Within r2SCAN, the (010) surface plane of monoclinic WNiPt [C2/c, monoclinic] (spin-paired calculation) is found to have a workfunction of 5.34 eV.
The (001) surface plane of tetragonal Ta4S [P4/nmm, tetragonal] was studied in r²SCAN+rVV10, where its workfunction equals 4.01 eV.
Within r²SCAN+rVV10, the (0001) surface plane of hexagonal CoAuO2 [P63/mmc, hexagonal] (spin-paired calculation) is found to have a workfunction of 4.90 eV.
The (10-12) surface plane of hexagonal AcSn3 [P63/mmc, hexagonal] was studied in r2SCAN, where its workfunction equals 3.51 eV.
The (10-10) surface plane of hexagonal Zr3Mo2Si3C [P63/mcm, hexagonal] was studied in r2SCAN, where its workfunction equals 4.77 eV.
The (10-12) surface plane of hexagonal Sc2MgN [P63/mmc, hexagonal] was studied in r2SCAN, where its workfunction equals 3.38 eV.
The (100) surface of TiSb2 [Pnnm] was studied in r²SCAN+rVV10, where its workfunction equals 4.49 eV.
Within r2SCAN, the (0001) surface of Hf5Nb2C6O2 [R-3m] is found to have a workfunction of 5.13 eV.